First-principles data

alpha-CTa2 in P-3m1, at 2.5 GPa | DFT-PBEsol | mean density of states in a window of roughly ±0.2 eV centred on EF 0.236 states/eV per atom | ⟨vF⟩ 4.450 10⁵ m/s
SrPdTe in I41md | DFT (r2SCAN) | unit-cell edge length a 4.487 Å | cell length c 16.25 Å | calculated density 6.529 g/cm³ | average nearest-neighbor distance 2.906 Å
Mo4VNb in P21/m, -1.2% biaxial strain in the (001) plane | DFT (r2SCAN) | largest Nb–ligand distance in the first coordination shell 3.192 Å | (001) out-of-plane strain 1.304 %
cobalt distannide in I4/mcm, -2.25% uniaxial strain along [001], other dimensions held | rVV10 | mean density of states in a window of roughly ±0.2 eV centred on EF 0.465 states/eV per atom
Zn3Hg2STe4 in R3m | Stillinger-Weber (force field) | compression modulus 52 GPa
Bi2Hg4LiCs in P3m1 | DFT (r2SCAN) | calculated density 8.630 g/cm³ | average nearest-neighbor distance 3.036 Å | unit-cell edge length a 5.008 Å | cell length c 12.05 Å | mean first-shell distance at the Hg site 3.342 Å
NbMn2Ga in Fm-3m, spins ferromagnetic | AM05 | net magnetic moment μ 0.50 μ_B/atom
Nb2LiNaS4 in P-3m1 | DFT (r2SCAN) | softest optical mode frequency at q = 0 (negative if unstable) 57.83 cm⁻¹
Al5Ag2Ti in I4/mmm | r²SCAN+rVV10 | average volume per atom 15.9 A^3/atom
Hg2Sn2SSeTe2 in R3m | WC | calculated electronic band gap 0.00 eV
C24H18N6 in P-1, -1.2% biaxial strain in the (010) plane | HSE06+D3 | largest H–ligand distance in the first coordination shell 1.090 Å
CFN in I4mm | N12 | conduction-band effective mass 0.86 m_e